{"compound": "P4/nmm Ta2Se(001) on P-3m1 Ta2C(10-10)", "method": "r2SCAN+rVV10", "work of separation [J/m²]": 1.89, "shortest nearest-neighbor distance across the interface [Å]": 2.51, "Φ(Ta2Se) − Φ(Ta2C) [eV]": -0.05}
{"compound": "Cu2CdSiS4(010)/As2Te3(001) heterointerface", "method": "r2SCAN+rVV10 with HSE06 band edges", "band offset VBM(Cu2CdSiS4) − VBM(As2Te3) [eV]": -0.97, "band offset CBM(Cu2CdSiS4) − CBM(As2Te3) [eV]": 0.72}